Computed values

| Formula | Symmetry | Case | Theory | Remark | Result | measured |
|---|---|---|---|---|---|---|
| NaNiF3 | Cmcm | neutral F vacancy (site 1 of 2), 30-atom cell | PBEsol+U | not the ground state | total spin moment m_s of the cell 11 μB; largest on-site spin moment 1.828 μB | - |
| Nb3IrPt2 | #123 | (110) surface, t_film = 7.9 Å | PBEsol | - | workfunction 4.6 eV | - |
| V4AuCuC2 | #187 | (11-20) surface, t_film = 4.3 Å | r2SCAN | - | density of states within about 0.2 eV of the Fermi energy 0.614 states/eV per atom | - |
| La5Ga2 | C2/c | (001) surface, 8.7 Å film | r2SCAN | - | density of states within about 0.2 eV of the Fermi energy 1.139 states/eV per atom | - |
| TiTa | #65 | - | EAM (force field) | - | volume 18 Å³ per atom | - |
| Cs4IrS2O2 | #2 | - | HSE06 | doubtful: it includes the strain energy of another functional's geometry | ΔH_f -1.0 eV/atom | - |
| Rb2ReCl6 | Fm-3m | - | B3PW91 | not the ground state; doubtful: a hybrid seldom loses a moment, so this one has probably kept a false state from its start | theoretical largest gap near E_F 0.994 eV; theoretical electronic gap between occupied and empty levels 0.994 eV; largest on-site spin moment 0.000 μB | - |
| V3WC4 | Fmm2 | - | RPA@PBEsol | doubtful: it includes the strain energy of another functional's geometry | ΔH_f -0.1 eV/atom | - |
| MgAl2O4 | #63 | - | rigid-ion Morse (force field) | - | Hill shear modulus 113.8 GPa; isotropic Young's modulus in the Voigt–Reuss–Hill (VRH) scheme 293.6 GPa; isotropic Poisson ratio (VRH) 0.290; polycrystalline longitudinal elastic wave velocity v_l 9.850 km/s; polycrystalline shear wave velocity 5.356 km/s; Debye temperature (elastic) 871.5 K | MgAl2O4 (cubic, Fd-3m): Poisson's ratio = 0.268 (polycrystal, 293 K); MgAl2O4 (spinel, Fd-3m): shear modulus = 108.3 GPa (single crystal, 298 K, natural crystal, isotropic Hashin-Shtrikman average of single-crystal constants, rectangular parallelepiped resonance), Young's modulus = 275 GPa (polycrystal, 293 K), longitudinal speed of sound = 9.794 km/s (single crystal, 298 K, natural spinel disordered by heat treatment, isotropic average from single-crystal elastic constants, resonant ultrasound), transverse speed of sound = 5.471 km/s (single crystal, 298 K, Hill average from single-crystal elastic constants, ultrasonic pulse), Debye temperature = 850 K (single crystal) |
| BaPdCuSb2 | #129 | neutral carbon interstitial defect (C_i), 30-atom host supercell | r2SCAN | - | greatest distance moved by any host atom 0.284 Å | - |
| Mn3Fe3Sn2 | #6 | - | OFR2 | doubtful: it includes the strain energy of another functional's geometry | Mn3Sn–Fe3Sn mixing energy (P63/mmc endmembers as reference) -0.160 meV atom⁻¹ | - |
| VSnO4 | I41md | (110) surface, 13.9 Å film | HSE03 | - | density of states within about 0.2 eV of the Fermi energy 0.084 states/eV per atom; spin polarization near the Fermi level 100 %; largest on-site spin moment 0.964 μB | - |
| Sb2STe2 | #6 | two-dimensional crystal, layer number N = 1 | HSE06+D3 | - | average distance from each atom to its closest neighbor 2.727 Å; height difference Δz between the highest and lowest atoms 7.535 Å; lattice parameter along the a axis 4.114 Å; unit-cell parameter b 7.281 Å | - |
| Cd2AlBiO6 | #146 | silver substituting for cadmium (AgCd) (site 2 of 2), 1 in every 8 substituted | PBEsol | - | substitutional energy 3.0 eV | - |
| InAlO3 | Pnma | (100) surface, 7.9 Å film | HISS+SOC | - | theoretical minimum direct band gap 4.152 eV | - |
| Nb8RuAl3C4 | #44 | neutral carbon-site vacancy (VC) (site 2 of 2), 32-atom supercell, referenced to the pure elements | rMS-RPBEl | doubtful: it includes the strain energy of another functional's geometry | defect formation enthalpy ΔH_f 2.6 eV | - |